Calculated properties

Crystal; Space group; System; Functional; Result
monoclinic Bi₂Pb₃S₆ (010) surface; C2/m; terminated by Bi2Pb3S6 over Bi2Pb3S6, from the bulk band edges; r2SCAN+rVV10; ionization energy 4.95 eV
NpOs2; Fd-3m; (111) surface, ending in Np over Os; r²SCAN; work function 3.47 eV
Ca2ZnSi3; Fmmm; (001) surface, ending in half a plane of Ca over 2 Si; r²SCAN; outer atoms move out from slab middle (Ca) -0.11 Å
monoclinic FeS₂O₈ (112̄) surface; C2/m; terminated by O over O (out of SO), S (out of SO), O, O, O, O (out of SO), Fe, S (out of SO) and O; r2SCAN+rVV10; surface energy 0.37 J/m2